First-principles data

Compound  Symmetry  Case  Functional  Remark  Isotropic ¹¹⁵In hyperfine coupling a [MHz]  Axial ¹¹⁵In hyperfine coupling b (A∥ = a + 2b) [MHz]
monoclinic gallium oxide  -  complex formed by In incorporated on the Ga sublattice and Be incorporated on the Ga sublattice, charge +1, spin 1, on the Ga site with 4 O at a mean 1.84 Å and the Ga site with 6 O at a mean 2.00 Å, about C1 symmetry, nucleus: In with 6 O at 2.06 to 2.26 Å, part of the defect, 2.26 Å from the atom with the most spin  r2SCAN on HSE06 geometries  the isotropic part lacks core polarization  -43.8  -0.70
bixbyite indium oxide  Ia-3  complex formed by Mo incorporated on the In sublattice and Ga incorporated on the In sublattice, charge +1, spin 1, on the In site with 6 O at a mean 2.18 Å and the In site with 6 O at a mean 2.19 Å, about C1 symmetry, nucleus: In with 6 O at 2.12 to 2.25 Å, 3.32 Å from the atom with the most spin  DD-PBE0 on HSE06 geometries  the isotropic part lacks core polarization  114  1.92
indium phosphide  -  complex formed by a vacancy on the In sublattice and a P-on-In antisite, charge 0, spin 1/2, about Cs symmetry, nucleus: In with 4 P at 2.51 to 2.73 Å, 6.27 Å from the atom with the most spin, mean of 2 alike  PBEsol on HSE06 geometries  a lower, rearranged state exists; the isotropic part lacks core polarization  52.9  4.90
IGZO  P2/m  complex formed by W incorporated on the In sublattice and Mg incorporated on the Zn sublattice, Ga and Zn ordered in rows, charge +1, spin 1, on the In site with 6 O at a mean 2.19 Å, about C1 symmetry, nucleus: In with 6 O at 2.14 to 2.23 Å, 3.34 Å from the atom with the most spin  r2SCAN on HSE06 geometries  sensitive to the k-mesh; the isotropic part lacks core polarization  304  2.60